Simulation summary

Ca3Pd9B2Ge (P-3m1), Ga substituting for B, 1 in 4
functional: r2SCAN meta-GGA
a-axis lattice constant: 5.764 Å
c: 9.291 Å
mean dopant–neighbour distance over the 6 closest atoms: 2.504 Å
ΔV_atom/V_atom: 4.793 %

Li8TeSe3O16 (P2, monoclinic)
functional: HSE06 hybrid DFT
a-axis lattice constant: 5.890 Å
lattice parameter b: 5.907 Å
c: 7.974 Å

Re2NiO8 (P-3m1, trigonal), W on the Re site, 1 of 6 replaced
functional: r²SCAN+rVV10
a-axis lattice constant: 5.631 Å
mean dopant–neighbour distance over the 4 closest atoms: 1.775 Å
ΔV_atom/V_atom: -0.766 %

D03-ordered AlFe3
functional: DFT (PBEsol)
a-axis lattice constant: 5.659 Å
measured: a = 5.78 Å (DO3, quoted for 25-35 at.% Al)

Zn3Fe4, (001)-cut slab, ~10 Å slab cut parallel to the {100} planes of the cubic parent structure
functional: DFT (PBEsol)
a-axis lattice constant: 2.892 Å
nearest-neighbor distance averaged over all atoms: 2.430 Å
thickness between the outermost atoms: 8.206 Å

rock salt MgO, Ti on the Mg site, 1 of 27 replaced
functional: r2SCAN meta-GGA
a-axis lattice constant: 4.214 Å
mean dopant–neighbour distance over the 6 closest atoms: 2.160 Å
ΔV_atom/V_atom: 0.718 %

Ag2S3 (Fdd2, orthorhombic)
functional: r2SCAN meta-GGA
a-axis lattice constant: 12.29 Å
lattice parameter b: 16.59 Å
c: 4.636 Å
mass per unit volume: 4.385 g/cm³
nearest-neighbor distance averaged over all atoms: 2.237 Å
shortest interatomic distance d_min: 2.085 Å

Mg2SnSiN4 (I-4), Al substituting for Si, under -1.5% of biaxial strain in the (001) plane, 1 in 4
functional: DFT (PBEsol)
a-axis lattice constant: 4.642 Å
c: 9.103 Å
mean dopant–neighbour distance over the 4 closest atoms: 1.880 Å
ΔV_atom/V_atom: 1.434 %

Cu4Ag3 (P1, triclinic)
functional: r2SCAN meta-GGA
a-axis lattice constant: 2.778 Å
lattice parameter b: 5.566 Å
c: 6.792 Å

ordered ZnSiP0.5As1.5 (C2, monoclinic), Ga on the Si site, 1 of 12 replaced
functional: r2SCAN meta-GGA
a-axis lattice constant: 12.13 Å
lattice parameter b: 5.555 Å
c: 5.547 Å
mean dopant–neighbour distance over the 4 closest atoms: 2.407 Å
ΔV_atom/V_atom: 0.367 %

Mn3Ge (Pm-3m, cubic)
functional: DFT (PBEsol)
a-axis lattice constant: 3.592 Å

ordered Ga0.2Al0.8N (I-4, tetragonal)
functional: HSE06 hybrid DFT
a-axis lattice constant: 6.941 Å
c: 4.391 Å
mass per unit volume: 3.889 g/cm³
nearest-neighbor distance averaged over all atoms: 1.894 Å
shortest interatomic distance d_min: 1.887 Å

Sr2SbBr, (001)-cut slab, ~10 Å slab cut parallel to the {100} planes of the cubic parent structure
functional: DFT (PBEsol)
a-axis lattice constant: 6.473 Å
nearest-neighbor distance averaged over all atoms: 3.226 Å
thickness between the outermost atoms: 7.063 Å

Ge2As2Te5 (P-3m1)
functional: r²SCAN+rVV10
a-axis lattice constant: 4.116 Å
c: 16.84 Å
measured: a = 4.084, c = 17.01 Å (trigonal)

A15 Nb3Ge (Pm-3n, cubic), K on the Nb site, 1 of 24 replaced
functional: DFT (PBEsol)
a-axis lattice constant: 5.139 Å
mean dopant–neighbour distance over the 14 closest atoms: 3.094 Å
ΔV_atom/V_atom: 1.982 %

B2 AlNi, Sb on the Al site, 1 of 16 replaced
functional: r2SCAN meta-GGA
a-axis lattice constant: 2.883 Å
mean dopant–neighbour distance over the 8 closest atoms: 2.543 Å
ΔV_atom/V_atom: 2.067 %